When MgZn2Be2Te5 (P-3m1) is calculated with r2SCAN+rVV10, the magnetic moment is 0.00 Bohr magnetons per atom.
We ran r2SCAN+U on Ni2PtO4 (Pbam) and found that its magnetic moment is 0.00 Bohr magnetons per atom.
We ran r2SCAN on ZrMoGa3 (P6222) and found that its magnetic moment is 0.00 Bohr magnetons per atom.
When Ag3Cu2F9 (R-3c) is calculated with r2SCAN (remark: the magnetic order is undecided), the magnetic moment is 0.29 Bohr magnetons per atom.
We ran r2SCAN on YCo3Si (Imma) (remark: the magnetic order is undecided) and found that its magnetic moment is 1.04 Bohr magnetons per atom.
When SrAgAuGe (Pmmn) is calculated with r2SCAN, the magnetic moment is 0.00 Bohr magnetons per atom.
When Ba2(AsO4)F (Pbcm) is calculated with r2SCAN, the magnetic moment is 0.00 Bohr magnetons per atom.
We ran r2SCAN on MnInAl2 (I4/mmm) and found that its magnetic moment is 0.00 Bohr magnetons per atom.
We ran r2SCAN on VMn3Co8Si4 (Pm-3m) and found that its magnetic moment is 1.12 Bohr magnetons per atom.
We ran r2SCAN on Zr2Sb2O7 (C2/c) and found that its magnetic moment is 0.00 Bohr magnetons per atom.
We ran r2SCAN+rVV10 on CuSnOF7 (C2/m) and found that its magnetic moment is 0.00 Bohr magnetons per atom.
We ran r2SCAN+rVV10 on Cs2Ba3Bi4 (P21/c) and found that its magnetic moment is 0.00 Bohr magnetons per atom.